Calculated properties

HfF4(100) with one added HfF4 unit, reaction Hf* + 4 F* + 4 SiH4(g) → HfH4(g) + 4 SiH3F(g) at the added Hf atom (originally bonded to 6 F), 1.52 nm² cell by r2SCAN+rVV10 (remark: this method missed its lab check on which materials etch) => overall ΔE per removed atom 7.12 eV